LuSbTe (P4/nmm) / GGA-PBEsol / electron-phonon resistivity at 300 K: 20.5 μΩ-cm
cubic VReRhGa (F-43m) / r²SCAN / electron-phonon resistivity at 300 K: 47.5 μΩ-cm
hexagonal Hf2AlB2 (P-6m2) / GGA-PBEsol / electron-phonon resistivity at 300 K: 18.9 μΩ-cm
tetragonal Y2InH2 (I4/mmm) / r²SCAN / electron-phonon resistivity at 300 K: 23.5 μΩ-cm
orthorhombic ScRhH3 (Cmcm) / r²SCAN / electron-phonon resistivity at 300 K: 8.4 μΩ-cm
orthorhombic KPdH2 (Cmcm) / r²SCAN / electron-phonon resistivity at 300 K: 65.9 μΩ-cm
Pt2GaAl2 (P-3m1) / GGA-PBEsol / electron-phonon resistivity at 300 K: 7.9 μΩ-cm
Ti2H3 (P-4m2) / GGA-PBEsol / electron-phonon resistivity at 300 K: 32.8 μΩ-cm